Calculated properties

| formula | system | theory | remark | result |
|---|---|---|---|---|
| clean Si(111)-2×2 with adatoms | band of the umbrella of SiH3 bonded to Si (2 modes per cell) at the reacting site after the step Si2H6(g) → SiH3* + SiH3* (at an adatom and the nearest rest atom (bare Si and bare Si)), 1.5 nm² cell | r2SCAN+rVV10 | the product may have lower forms | harmonic band position averaged over modes with intensities as weights 862 cm⁻¹; ω_harm (D in place of H) 640 cm⁻¹ |
| alpha-quartz silica | C(Si)–Mg(Si) center, charge -2, C1 symmetry, local vibrational mode: the highest of 4, mainly a stretch of O-C | r2SCAN | its lab check passed, but had no case like this | harmonic vibrational wavenumber 1393 cm⁻¹; harmonic wavenumber ν̃ with the defect's carbon-12 atom replaced by carbon-13 1364 cm⁻¹; harmonic wavenumber after ¹⁶O → ¹⁸O isotopic substitution of one oxygen atom 1.27 Å from the defect's carbon 1365 cm⁻¹ |